Calculated properties

* delta-tantalum oxynitride: r2SCAN+rVV10 theoretical density 8.98 g/cc, cohesive energy (E_coh) 7.43 eV atom⁻¹
* AlGaIn2Se6 in Pm, No. 6: G0W0@r2SCAN minimum direct band gap E_g (G0W0 on r2SCAN) 1.77 eV, E_g,dir − E_g (G0W0 on r2SCAN) 0.04 eV
* Ir2BaBP in I4mm, No. 107: PBEsol with the coupling to phonons Sommerfeld coefficient 3.36 mJ/(mol K²)
* Rb2MgBiBr in P4/nmm: rev-vdW-DF2 total magnetic moment per atom 0.0 Bohr magnetons per atom